According to GGA-PBEsol, antiperovskite Sc$_{3}$AlN has an atomic volume of 17 Å3/atom.